Computed values

| crystal | symmetry | observed | theory | result |
|---|---|---|---|---|
| Cu5SnAs | P4/mmm | - | r2SCAN meta-GGA | N(E_F) 0.26 per eV per atom |
| CaLaGa2 | Fm-3m | - | r2SCAN meta-GGA | average atomic basin volume of calcium from Bader analysis 14.8 Å3; average atomic basin volume of lanthanum from Bader analysis 25.0 Å3; average atomic basin volume of gallium from Bader analysis 31.5 Å3 |
| CsRbAs2P | Fmmm, orthorhombic | - | r2SCAN+rVV10 | zz component of the Cs electric-field-gradient tensor in its principal axis system 6.32 ×10²¹ V/m²; η_Q(Cs) 0.30; size of the Cs NMR quadrupolar coupling C_Q 0.524 MHz; Cs NQR frequency ν_NQR (highest line) 0.111 MHz; zz component of the Rb electric-field-gradient tensor in its principal axis system 3.53 ×10²¹ V/m²; η_Q(Rb) 0.14 |
| Dy(HCO2)3 | R3m | - | r2SCAN meta-GGA | effective mass of conduction electrons within the a–b plane 1.2 mₑ; electron effective mass m_e* along the c direction 1.6 mₑ |
| K2Cd2OSe2 | C2/m | - | r2SCAN+rVV10 | atomic volume 24.6 Å3/atom |
| YbMgTl2 | Fm-3m, cubic | - | r2SCAN meta-GGA | average net Bader charge per Yb atom 1.28 e; average net Bader charge per Mg atom 1.42 e; average net Bader charge per Tl atom -1.35 e |
| Ag2Cu2TeO6 | C2/m | - | r2SCAN meta-GGA | bulk modulus 56 GPa |
| C9H14N2O2S | P-1, triclinic | - | HSE06 hybrid DFT | calculated E_gap 3.59 eV |
| LaMgPt2 | R-3m, rhombohedral | - | r2SCAN meta-GGA | ε′(633 nm) -0.53; imaginary part of the dielectric constant at a wavelength of 633 nm 20 |
| La4Zn3Ge | P4/mmm, tetragonal | - | r2SCAN meta-GGA | Ge 4s orbital occupancy per atom 1.3; DOS-weighted average of E − E_F over occupied Ge 4s states -7.96 eV; Ge 4p orbital occupancy per atom 2.8; DOS-weighted average of E − E_F over occupied Ge 4p states -1.71 eV |
| K3NaZr2Te6 | C2/m | - | r2SCAN+rVV10 | hole eff. mass (a direction) 0.30 mₑ; hole eff. mass (b direction) 0.53 mₑ; hole effective mass m_h* normal to the (001) plane 3.0 mₑ |
| Cu5Cr2O2(PO4)4 | C2/m, monoclinic | - | r2SCAN+U | atomic volume 10.9 Å3/atom |
| PtAu2Ga6 | Immm, orthorhombic | - | r2SCAN meta-GGA | ρ × λ (worst axis) 10.9 ×10⁻¹⁶ Ω m² |
| BaSr2Au2 | P21/m, monoclinic | - | r2SCAN meta-GGA | σ_abs/V for a small spherical nanoparticle in water at λ = 400–700 nm 45 μm²/μm³; σ_abs/V for a small spherical nanoparticle in water at λ = 700–1350 nm 6.9 μm²/μm³ |
| HfZrMoPt | F-43m, cubic | - | r2SCAN meta-GGA | CIE 1976 lightness 79; CIE a* 2; CIELAB b* 4; C*_ab 5 |
| HgMnAl4Se8 | P-4, tetragonal | - | r2SCAN+rVV10 | Hg 5d orbital occupancy per atom 10; Hg 5d-band center vs. VBM (occupied states) -6.29 eV; Mn 3d orbital occupancy per atom 5.3; Mn 3d-band center vs. VBM (occupied states) -2.47 eV; Al 3p orbital occupancy per atom 1.7; Se 4p orbital occupancy per atom 4.7 |
| C10H8N2O3S | P-1, triclinic | - | r2SCAN+rVV10 | electron effective mass at 10° from [1−11] 1.2 mₑ; electron effective mass at 20° from [1−1−1] 12 mₑ; electron effective mass at 13° from [110] 42 mₑ |
| BaPuCl6 | R-3, rhombohedral | - | r2SCAN+U | spontaneous magnetization 0.18 T |
| Eu(SO4)(OH) | P21/c, monoclinic | - | r2SCAN meta-GGA | spontaneous magnetization 0.78 T |
| TaS4 | C2/c | - | r2SCAN+rVV10 | Ta 5d orbital occupancy per atom 3.9; S 3p orbital occupancy per atom 4.2; S 3p-band center vs. VBM (occupied states) -4.61 eV |
| Ni7AlP2 | I4/mmm | - | r2SCAN meta-GGA | zz component of the Al electric-field-gradient tensor in its principal axis system -0.48 ×10²¹ V/m²; η_Q(Al) 0.00; size of the Al NMR quadrupolar coupling C_Q 1.71 MHz; Al NQR frequency ν_NQR (highest line) 0.514 MHz; zz component of the P electric-field-gradient tensor in its principal axis system 0.82 ×10²¹ V/m²; η_Q(P) 0.00 |
| CaTi2O4-type magnesium aluminum oxide | - | - | r2SCAN meta-GGA | density-of-states mass of conduction electrons 0.38 mₑ; N_c at 300 K 6e+18 per cm³; CB1–CB2 separation 1.87 eV; hole effective mass m_h* 1.9 mₑ; effective hole mass for density of states calculations 4.2 mₑ; valence band effective density of states N_v at 300 K 2.1e+20 per cm³ |
| thoria | Pnma, orthorhombic | ThO2 (Fm-3m): cohesive energy = 8.022 eV per atom (heats of formation), formation enthalpy = -1222 kJ/mol (298 K); ThO2 (face-centered cubic, Fm-3m): density = 10 g/cm³ (298 K, x-ray) | r2SCAN meta-GGA | convex hull distance ΔE_hull 134 meV atom⁻¹; energy of cohesion 7.93 eV/atom; calculated density 10.65 g/cm3; ΔE_f with SOC -4.060 eV/atom |
| Rb2TiSeS2 | Cmcm, orthorhombic | - | r2SCAN+rVV10 | Ti–Se nearest-neighbor distance 2.36 Å; Ti–S nearest-neighbor distance 2.39 Å; Rb–S nearest-neighbor distance 3.31 Å |